Mg1 O4 V2 (space group I4<sub>1</sub>/a), temperature: 300 | Boltzmann equation in r2SCAN+U | mean relative phonon linewidth at 300 K (r2SCAN+U): 0.8 % | r2SCAN+U coherence fraction κ<sub>C</sub>/(κ<sub>P</sub> + κ<sub>C</sub>) at 300 K: 1.2 %
F6 Mg2 Mn1 (space group P4<sub>2</sub>/mnm), temperature: 300 | Boltzmann equation in r2SCAN+U | mean relative phonon linewidth at 300 K (r2SCAN+U): 1.8 % | relative contribution of phonon coherences to the lattice thermal conductivity at 300 K (BTE, r2SCAN+U): 7.67 %
O7 Ti2 V2 (space group P-1), temperature: 300 | Boltzmann equation in r2SCAN+U | mean relative phonon linewidth at 300 K (r2SCAN+U): 1.6 % | relative contribution of phonon coherences to the lattice thermal conductivity at 300 K (BTE, r2SCAN+U): 7.00 %